r²SCAN+rVV10 predicts that the reaction Sn (adatom) + Ga (top layer) → Sn (top layer) + Ga (adatom) (an adatom's exchange into the top layer) on clean GaSb (110) (lateral cell area of 1.58 nm²) (remark: not checked against measurements) has an energy of reaction of -0.10 eV.
scalar-relativistic r²SCAN gives an isolated Al⁰–Ta⁰ atom pair (lowest state found, classical two-body scattering using the repulsive portion of V(R), COM collision energy) (remark: not checked against measurements) a momentum-transfer cross section at 100 eV of 3.90 Å², a momentum-transfer cross section at 300 eV of 2.34 Å², a momentum-transfer cross section at 1000 eV of 1.19 Å² and a momentum-transfer cross section at 3000 eV of 0.603 Å².
RPBE//r²SCAN+rVV10 gives the vacancy left by removing a top Ga atom (originally bonded to 5 F) and 3 F on fivefold-coordinated site on GaF₃(01-12) (A = 2.01 nm² per surface cell) (remark: not checked against measurements) a change in energy once the other metal atoms can change sites of -0.38 eV.
DD-PBE0 on HSE06 geometries gives Sn on Ga's site next to a vacancy of Ga in InGaZnO4 (space group P2/m) (Ga and Zn ordered in rows, charge -1, spin 1/2, about C1 symmetry, nucleus: Zn with 4 O at 1.91 to 1.98 Å, 2.3 Å from the atom with the most spin) (remark: this charge is never the stable one) a ⁶⁷Zn quadrupolar coupling constant C_Q of -9.98 MHz and a net unpaired spin inside the atomic Voronoi polyhedron of 0.016 electrons.
PBE0-D3(BJ)//ωB97X-D3(BJ) predicts that gaseous Si(allyl)F3 (name: (allyl)trifluorosilane) (remark: not checked against measurements) has a first vertical ionization energy of 9.94 eV and an adiabatic IP of 9.37 eV.
DD-PBE0 on HSE06 geometries gives Al on Si's site next to interstitial Co in diamond cubic Si (space group Fd-3m) (charge 0, spin 1, about C3v symmetry, nucleus: Si with 4 Si at 2.35 to 2.36 Å, 4.48 Å from the atom with the most spin, mean of 6 alike) a net unpaired spin inside the atomic Voronoi polyhedron of 0.011 electrons.
rev-vdW-DF2//r²SCAN+rVV10 predicts that the reaction Br* + H* → HBr (ligand's removal by adsorbed hydrogen; following HBr → Br* + H*) on bare Rh(111) (0.99 nm² cell) (remark: not checked against measurements; its electronic state is in doubt; r2SCAN+rVV10's magnetism here may be an artefact) has a net reaction energy to the desorbed, separated products of 2.22 eV.
r²SCAN+rVV10 on rescaled rev-vdW-DF2 geometries gives substitutional Ru at a site 1.8 Å below the Cu(100) surface (remark: the same calculation in rev-vdW-DF2 missed its lab check on pure metals) a substitutional energy of Ru at the Cu site (μ_Ru and μ_Cu from the pure solids) of 1.07 eV and an E_segr from a like site at 5.4 Å depth to this site (negative if exothermic) of 0.08 eV.
r²SCAN gives the Σ41 (540)[001] symmetric tilt grain boundary in fcc Al a distance from the centre of the largest interstitial void to the nearest atomic nucleus of 2.27 angstrom.
r²SCAN gives Si-alloyed polar Pca2₁ HfO₂ with Si on 6.25% of cation sites (0% biaxial strain relative to the polar phase's (001) plane, lowest-energy orientation for this phase, one Hf₃₀Si₂O₆₄ SQS cell) (remark: not checked against measurements) a total energy difference with respect to the Pca2_1 ferroelectric film of 0.0 meV per formula unit.
HSE06 gives a Sc atom occupying a Hf lattice site in ferroelectric orthorhombic hafnium oxide (remark: less sure for a partly filled d or f shell; the host's gap may be too narrow; not checked against measurements) a (+/−) transition level above the valence band of 1.00 eV and a (+/−) transition level below the conduction band of 5.08 eV.
transition-state theory with Eckart tunneling on ωB97M-V//ωB97X-D3(BJ) gives the gas-phase protolysis MoOCl4 + (CH3)3CNH2 → MoO((CH3)3CNH)Cl3 + HCl (remark: this method missed its lab check on rates) a common logarithm of the limiting high-pressure reaction probability per collision at 100 °C of -9.4, a common logarithm of the limiting high-pressure reaction probability per collision at 200 °C of -8.8, a common logarithm of the limiting high-pressure reaction probability per collision at 300 °C of -8.3 and a common logarithm of the limiting high-pressure reaction probability per collision at 400 °C of -7.9.
r²SCAN on r²SCAN+rVV10 geometries predicts that an N atom (in C9H17HfN2; bonded to 2 C and Hf; accepting an H bond from N; one of 2 alike) of the adsorbed product of the step N-H* + HfCp(NMe2)3 → N-Hf(C5H5)(NMe2)2* + HNMe2 on β-Si3N4(0001) with 6.0 NH2 and 6.0 NH per nm² (coverage 0.67 per nm²) (remark: the product may have lower forms) has a N Bader charge (ground state) of -1.31 e, a q_Bader(N) with the core hole (hole charge included) of -1.20 e, an adsorbate's uptake of Bader electrons in response to core ionisation (overstates the charge transfer) of 0.14 and a full span of initial-state N 1s XPS shifts within the set of like atoms (highest − lowest) of 0.05 eV.
HSE06 gives tetragonal HfO₂:La,Ta (P42/nmc, 6.25% La and 6.25% Ta relative to all cations) (zero stress, one Hf₂₈La₂Ta₂O₆₄ special quasirandom structure (SQS)) (remark: not checked against measurements; the tetragonal cell is distorted, and is tetragonal only on average) a mean electronic dielectric constant of 4.45.
scalar-relativistic PBE0 gives an isolated Ca⁰–Nb⁰ atom pair (lowest state found, referenced to the free atoms) (remark: not checked against measurements) an interatomic potential energy U(r) at r = 0.25 Å of 8719.9 eV, an interatomic potential energy U(r) at r = 0.3 Å of 5764.8 eV, an interatomic potential energy U(r) at r = 0.35 Å of 3996.0 eV, an interatomic potential energy U(r) at r = 0.4 Å of 2757.6 eV, an interatomic potential energy U(r) at r = 0.45 Å of 1969.1 eV and an interatomic potential energy U(r) at r = 0.5 Å of 1452.8 eV.
ωB97M-V//r²SCAN+rVV10 predicts that (1,3-cyclohexadiene)(p-cymene)ruthenium adsorbed on AlN(0001) with 0.75 ML NH₂ + 0.25 ML NH₃ on the surface Al atoms (slab cell with a surface area of 1.00 nm²) (remark: not checked against measurements; crowded by its periodic images; the polar slab has an unscreened field) has an adsorption energy for molecular (undissociated) adsorption, negative if favourable of -1.02 eV.
rev-vdW-DF2 on r²SCAN+rVV10 geometries gives Ag (single atom) / free-standing pristine 1L 1H-WSe₂ (remark: the same calculation in r2SCAN+rVV10 missed its lab check) an adsorption energy at the most stable site, relative to the isolated atom (positive = bound) of 0.58 eV and an E_TS − E_free atom for penetration through the sheet of 4.16 eV.
rev-vdW-DF2 gives a single C adatom on bare Ti-terminated TiN(111) (remark: the program warned about an electronic state) a shortest adatom–Ti bond length at the saddle point of the hop with the lowest activation energy of 1.93 angstrom, a z_TS − z_top(clean) for the lowest-barrier hop of 1.28 angstrom, a Bader partial charge at the lowest-barrier hop's transition state of -1.39 e and an adatom local spin magnetic moment, magnitude, by Hirshfeld analysis at the saddle of the minimum-barrier hop of 0.01 Bohr magnetons.
r²SCAN+rVV10 predicts that an inhibitor layer of bis(dimethylamino)dimethylsilane (bound by SiMe2(NMe2)2 + H* → SiC4H12N* + C2H7N) on hydroxylated monoclinic ZrO₂(-111) facet bearing 4.5 bridging OH groups per square nanometer (A = 1.33 nm², θ = 0.8 molecules nm⁻²) has a highest occupied state of the slab referenced to the vacuum level of -6.00 eV and a lowest unoccupied level of the slab relative to vacuum of -1.59 eV.
r²SCAN gives 1/3[1-100](0001) slip in Ru (ruthenium) (space group P6₃/mmc) a length of the slip vector, b of 1.561 angstrom.
ωB97M-V//ωB97X-D3(BJ) predicts that dissociative ionization of gaseous CHF₂CH₂ into C₂H₃F + F⁺ + 2 e⁻ by electron impact (parent molecule: 2,2-difluoroethyl radical) (remark: not checked against measurements) has an E_th (thermochemical, 0 K) of 19.70 eV.
r²SCAN+rVV10 gives a free-standing (100) film of 4 cation layers cut from θ (C2/m) Al2O3 (indexed on a 11.8 × 2.9 × 5.6 Å cell, bare) (remark: not checked against measurements) a surface energy (mean of both faces) of 0.99 J m-2, an energy relative to the bulk α (corundum, R-3c) phase of 329.4 meV per cation, an energy of the crystal that it was cut from relative to the bulk α (corundum, R-3c) phase of 76.9 meV per cation and an unsigned vacuum potential jump ΔV_vac between opposite faces of 0.00 eV.
ωB97M-V//ωB97X-D3(BJ) gives the bimolecular oxidative-addition reaction between MoCl₄(g) and H₂(g) producing MoH₂Cl₄(g) an Eckart tunnelling factor κ for the highest singlet-path TS at 100 °C of 1, an Eckart tunnelling factor κ for the highest singlet-path TS at 200 °C of 1, an Eckart tunnelling factor κ for the highest singlet-path TS at 300 °C of 1 and an Eckart tunnelling factor κ for the highest singlet-path TS at 400 °C of 1.
r²SCAN gives interstitial F at the (112)[1-10] symmetric tilt grain boundary in C11b WSi2 (one solute atom per 0.82 nm²) (remark: not checked against measurements) a change in ideal work of separation per segregant atom, Rice-Wang thermodynamic model, segregant at its most favourable site on either fracture surface (negative if embrittling) of -3.24 eV, a change in ideal work of separation per area, solute in its most stable free-surface site on either side of -0.63 J m-2 and an energy to transfer the solute from an interstitial site in bulk WSi₂ to its most stable site on either fracture surface of -6.63 eV.